Computed values

Within DFT-HSE06, the C_N–C_N complex in 2H-aluminum nitride (charge +1, spin 1/2, about Cs symmetry, nucleus: Al with 4 N at 1.88 to 1.90 Å, 4.92 Å from the atom with the most spin, mean of 2 alike) (remark: this charge is never the stable one) is found to have a quadrupole coupling eQVzz/h of ²⁷Al of 1.71 MHz, a field-gradient asymmetry η of 0.74, a net spin on the atom (in its Voronoi cell) of 0.003 electrons, a net s spin on the atom (in its PAW sphere) of 0.001 electrons and a net p spin on the atom (in its PAW sphere) of 0.001 electrons.
The La_Al–Y_Al complex in alpha-alumina (R-3c) (charge -1, spin 1/2, about C1 symmetry, nucleus: Al with 6 O at 1.83 to 2.01 Å, 2.98 Å from the atom with the most spin) was studied in DFT-HSE06, where its quadrupole coupling eQVzz/h of ²⁷Al equals -4.41 MHz, its field-gradient asymmetry η equals 0.62, its net spin on the atom (in its Voronoi cell) equals 0.003 electrons, its net s spin on the atom (in its PAW sphere) equals 0.002 electrons and its net d spin on the atom (in its PAW sphere) equals 0.001 electrons.